Simulation summary

1. otherwise clean Si0.5Ge0.5(001)(2×1) of an unrelaxed epilayer lattice-locked to silicon, −2.0% biaxial strain, reaction GeCl3* → GeCl2* + Cl* (decomposition of an adsorbed fragment; the group's Cl moves to a surface Si atom that is two bonds from its site, and its Ge atom bonds to a surface Ge atom that is two bonds from its site) at the two atoms of one dimer (Si-GeCl3 and Si-Cl), 2.36 nm² cell: r²SCAN+rVV10 (remark: a state with two lone dangling bonds may have a lower, spin-polarized form; one random arrangement of the alloy; the reference surface relaxed to a lower form; the surface rearranged as it relaxed) r(Cl-Si), bond formed, in the product geometry 2.07 Å, r(Ge-Ge), bond formed, in the product geometry 2.56 Å